Calculated properties

Q: What does r2SCAN give for the (11-20) surface of VTi3C3N (space group R3m) (7.5 Å film)?
A: The workfunction is 3.82 eV.

Q: What does PBEsol give for the (10-10) surface plane of Al3CuNb2 (space group P63/mmc, No. 194) (t_film = 4.4 Å) (remark: doubtful: the k-mesh, or the interpolation on it, may be too coarse)?
A: The workfunction is 4.28 eV.

Task: estimate the LDA result for the (10-10) surface plane of SnPt3 (space group P63/mmc, No. 194) (t_film = 9.8 Å).
Answer: workfunction 4.95 eV

Task: estimate the HISS result for the (1 1 0) surface plane of CoRuMgSi (space group F-43m, No. 216) (t_film = 8.2 Å).
Answer: workfunction 4.02 eV

Task: estimate the r2SCAN result for the (1 0 0) surface plane of RuSbAs (space group P21/c, No. 14) (t_film = 10.8 Å).
Answer: workfunction 4.52 eV

Task: estimate the HSE06 result for the (0 1 0) surface plane of Au3LaSr (space group Cmcm, No. 63) (t_film = 14.3 Å) (remark: doubtful).
Answer: workfunction 2.70 eV

Task: estimate the HISS result for a neutral Te vacancy in a sheet of Cr2PdTe6 (36-atom cell) (remark: doubtful: this k-mesh is coarse for a metal).
Answer: workfunction 5.68 eV

Q: What does PBEsol give for a (001) film of YIr4Ga6 (about 9 Å thick (on the ordered crystal's own axes), with Al for the outermost Ga)?
A: The workfunction is 4.49 eV.

Task: estimate the r2SCAN result for the (100) surface of NbSn2 (space group I4/mmm) (5.4 Å film).
Answer: workfunction 4.45 eV

Task: estimate the HSE06 result for the (1 0 0) surface plane of NbGeAs (space group P4/nmm, No. 129) (t_film = 8.9 Å).
Answer: workfunction 4.56 eV

Task: estimate the TM result for the (0 0 1) surface plane of NbK2Cl2Br4 (space group C2/m, No. 12) (t_film = 11.8 Å).
Answer: workfunction 4.19 eV

Task: estimate the HSE06 result for a cobalt-for-iron substitution (CoFe) in a sheet of NiFe2Te2 (1 in every 8 substituted) (remark: doubtful).
Answer: workfunction 4.43 eV